Q: What does r2SCAN+rVV10 with HSE06 band edges give for F-43m InSb(111)A on P-3m1 CaMg2N2(0001)?
A: The valence band lineup (InSb measured from CaMg₂N₂) is 0.877 eV and the conduction band lineup (InSb measured from CaMg₂N₂) is -2.34 eV.

Task: estimate the r²SCAN result for the NiGe/InP(110) interface.
Answer: interface energy per unit area 0.866 J/m2

Task: estimate the r2SCAN+rVV10 with HSE06 band edges result for WS₂(0001) on ZnO(0001)A.
Answer: valence band lineup (WS₂ measured from ZnO) 0.0226 eV and conduction band lineup (WS₂ measured from ZnO) -0.995 eV

Task: estimate the r2SCAN+rVV10 result for TiSi₂(010) (Fddd) covered by BaNbO₃(100).
Answer: work of separation 1.80 J/m2, shortest nearest-neighbour distance across the interface 1.74 Å and contact potential difference Φ(BaNbO₃) − Φ(TiSi₂) -1.90 eV

Task: estimate the r2SCAN+rVV10 result for CdTe(110) covered by WB₂(0001) (remark: this method failed a lab check: work of separation).
Answer: work of separation 2.00 J/m2

Q: What does r2SCAN+rVV10 with HSE06 band edges give for Bi(0001) on MgO(110) (rock salt structure)?
A: The electron injection barrier is 3.57 eV.

Q: What does r2SCAN+rVV10 give for MgO(100) covered by ThS₂(100), fit 2?
A: The work of separation is 0.299 J/m2, the shortest nearest-neighbour distance across the interface is 2.71 Å and the interface dipole (ID) is 0.0933 eV.

Q: What does DD-r2SCANH with spin-orbit coupling give for La₃AlO₆ (space group Cmc2₁)?
A: The offset of the lowest direct gap above the band gap computed with DD-r²SCANH is 0.06 eV.

Task: estimate the r2SCAN+rVV10 result for a film of Rh(111) on rock salt-structured NbN(001).
Answer: work of separation 3.61 J/m2, metal–substrate work of adhesion W_a (not exceeding 2σ_metal) 3.61 J/m2, contact angle 69.3 deg and interfacial separation 2.15 Å

Q: What does a dielectric-dependent hybrid with spin–orbit coupling give for the NaTaO₃/SrHfO₃ interface (substrate: KTaO₃(001)) (remark: this method failed a lab check: barrier for electrons)?
A: The conduction band lineup (SrHfO₃ measured from NaTaO₃) is 2.01 eV.

Q: What does r²SCAN give for the Au/InAlAs₂(001) interface?
A: The interface energy per unit area is 0.419 J/m2.

Task: estimate the r2SCAN+rVV10 result for Bi₂Te₃(0001) covered by Sb(0001) (remark: this method failed a lab check: work of separation).
Answer: work of separation 0.412 J/m2

Task: estimate the r2SCAN+rVV10 result for CaSe(100) covered by cubic CdSe(110).
Answer: work of separation 0.574 J/m2, shortest nearest-neighbour distance across the interface 2.82 Å and interface dipole (ID) 1.42 eV

Q: What does r2SCAN+rVV10 give for Pt(111) covered by Pb(100), fit 2?
A: The work of separation is 2.82 J/m2, the shortest nearest-neighbour distance across the interface is 2.71 Å and the contact potential difference Φ(Pb) − Φ(Pt) is -2.02 eV.

Task: estimate the r2SCAN+rVV10 with HSE06 band edges result for F-43m ZnS(110) on Ia-3 Ho2O3(110) (remark: 4f levels left out).
Answer: valence band lineup (ZnS measured from Ho₂O₃) 1.77 eV and conduction band lineup (ZnS measured from Ho₂O₃) -0.360 eV

Task: estimate the r2SCAN+rVV10 result for hexagonal MoTe₂(0001) covered by NaRhO₂(0001).
Answer: work of separation 0.610 J/m2, shortest nearest-neighbour distance across the interface 3.20 Å and interface dipole (ID) -2.20 eV

Q: What does r2SCAN+rVV10 with HSE06 band edges give for P-31m BaSb2O6(11-20) on P-4m2 InGaAs2(001) [zincblende (100)]?
A: The valence band lineup (BaSb₂O₆ measured from InGaAs₂) is -3.99 eV and the conduction band lineup (BaSb₂O₆ measured from InGaAs₂) is 0.316 eV.

Task: estimate the r2SCAN+rVV10 result for ZnSiAs₂(110) covered by orthorhombic perovskite BaTiO₃(010).
Answer: work of separation 1.35 J/m2, shortest nearest-neighbour distance across the interface 1.69 Å and interface dipole (ID) -1.68 eV

Task: estimate the r2SCAN+rVV10 result for Y₃TaO₇(010) covered by cubic ZnS(100), fit 2.
Answer: work of separation 1.14 J/m2, shortest nearest-neighbour distance across the interface 2.06 Å and interface dipole (ID) 1.79 eV

Task: estimate the r2SCAN+rVV10 result for BaSnF₆(112̄0) covered by Al(111).
Answer: shortest nearest-neighbour distance across the interface 2.15 Å and interface dipole (ID) 0.363 eV

Task: estimate the r2SCAN+rVV10 with HSE06 band edges result for Ca₃AsN(100) on Ge(110).
Answer: valence band lineup (Ca₃AsN measured from Ge) -0.507 eV and conduction band lineup (Ca₃AsN measured from Ge) 0.452 eV

Q: What does r2SCAN+rVV10 with HSE06 band edges give for NdBO₃(011) on TiO₂(100) (P4₂/mnm) (remark: 4f levels left out)?
A: The valence band lineup (NdBO₃ measured from TiO₂) is 2.03 eV and the conduction band lineup (NdBO₃ measured from TiO₂) is 5.08 eV.

Q: What does HSE06 with spin–orbit coupling give for Zn0.125Mg0.875S0.5Se0.5/Zn0.125Cd0.875S on InP(001)?
A: The conduction band lineup (Zn₀.₁₂₅Cd₀.₈₇₅S measured from Zn₀.₁₂₅Mg₀.₈₇₅S₀.₅Se₀.₅) is -1.09 eV, the valence band lineup (Zn₀.₁₂₅Mg₀.₈₇₅S₀.₅Se₀.₅ measured from Zn₀.₁₂₅Cd₀.₈₇₅S) is -0.321 eV, the calculated energy gap of Zn₀.₁₂₅Mg₀.₈₇₅S₀.₅Se₀.₅ is 3.54 eV and the calculated energy gap of Zn₀.₁₂₅Cd₀.₈₇₅S is 2.12 eV.

Q: What does r2SCAN+rVV10 with HSE06 band edges give for MgTe(101̄0) with a LaCu₂(101̄0) overlayer (remark: this method failed a lab check: a barrier's change between two metals on one substrate)?
A: The electron injection barrier is 1.23 eV and the hole injection barrier is 1.89 eV.